Simulation summary

r2SCAN gives a regular C-C bond with added O near the interface of SiO2 on the polar faces of 4H-SiC (model 4) (1.1 Å into the 4H-SiC from interface 1, the Si face, (0001), of 4H-SiC against SiO2) (remark: one site in one model; shallow levels aren't counted; the passivant doesn't stay bonded at the defect; the defect moves or rebonds away from this site; includes a wider rearrangement of the stack) a stable charge with the Fermi level at the VBM of 4H-SiC of 2 e and a stable charge with the Fermi level at the CBM of 4H-SiC of 0.00 e.